| crystal | space group | system | functional | result |
|---|---|---|---|---|
| InGaPAs | C222 | Sn substituting for Ga, under -2.4% of biaxial strain in the (110) plane (on the ordered crystal's own axes), 1 in 8 | PBE | a 5.696 Å; unit-cell edge length b 6.073 Å; cell length c 11.46 Å; average distance from the dopant site to its 4 nearest neighbors 2.622 Å; volume change per atom 1.745 % |
| ordered Si0.625Ge0.375 | P-43m | - | r2SCAN | a 5.516 Å |
| ordered Mg0.6Zn0.4O | I4/mmm | - | r2SCAN | a 2.992 Å; cell length c 21.16 Å |
| B₂AsSb | R3m | substitutional zinc impurity at the boron site (next to 3 As and 1 Sb), 1 out of 14 | LDA | a 3.538 Å; cell length c 17.45 Å; average distance from the dopant site to its 4 nearest neighbors 2.363 Å; volume change per atom 3.012 % |